Formula, Case, Theory, Remark, XPS binding-energy shift of O 1s from the same atom's defect-free value [eV]
non-crystalline Al2O3 layer over a non-crystalline InGaZn4O7 underlayer, "O atom (bonded to 1 Ga at 1.84 Å, 2 Zn at 1.95 to 2.05 Å and 1 In at 2.21 Å; 3.0 Å from the defect's centre; 4.1 Å into the amorphous InGaZn4O7 from the interface) at C on O's site with added H (charge 0; spin moment 1 μB; 1.4 Å into the amorphous InGaZn4O7 from the interface) in a stack", PBEsol ΔSCF on HSE06 geometries, atoms' shifts narrowly missed their lab check; one small model of the interface; the mean of any spin-split line; includes a wider rearrangement of the stack; atoms move off their sites, 0.63